Computed values

crystal  system  method  remark  stable charge state with the Fermi level at the VBM of orthorhombic HfO₂ [e]  stable charge q for EF at the CBM of orthorhombic HfO₂ [e]
an O vacancy near the interface of orthorhombic HfO2(100) on amorphous SiO2  3.3 Å into the amorphous SiO2 from interface 2, at a site bonded to 2 Si  DFT-r2SCAN  one site in one model; shallow levels aren't counted  2  0.00